SrPdZnGa [R3m, No. 160], neutral Pd-on-Ga antisite defect (PdGa), 32-atom host supercell by r²SCAN+SOC -> D(E) averaged from about 0.4 eV below to about 0.4 eV above EF 0.436 states/eV per atom